Compound & System & Method & Remark & ΔE_B(Zn 1s, initial state) with respect to the pristine-film Zn average [eV] & Initial-state ΔBE(Zn 1s) vs. the same atom without the defect [eV] \\
\hline
amorphous InGaZnO4 of low density (4.75 g/cm³) & Zn atom (bonded to 4 O; 2.56 Å from the defect) at interstitial H (charge -1; as a hydroxyl; nearest metals Zn at 2.6 Å, In at 2.8 Å, In at 2.8 Å, Zn at 2.9 Å and Zn at 3.1 Å) & r²SCAN & not checked against measurements; a learned potential made the glass; it may ionize in a larger cell; metals trap two of the electrons, and in HSE06 such forms are almost never as stable as charge +1; without the cell's charged background, about 0.2 eV higher per unit of positive charge; with the core hole its sign may differ & -0.21 & -0.06 \\